First-principles data

Crystal  System  Theory  Remark  C_Q(¹¹⁵In) [MHz]
amorphous In-Ga-Zn oxide (In:Ga:Zn = 2:1:1)  In atom (bonded to 6 O at 2.03 to 2.40 Å), defect-free, quenched sample 4  r2SCAN with semicore states  such values missed their lab check, which had only other elements; a learned potential made the glass  325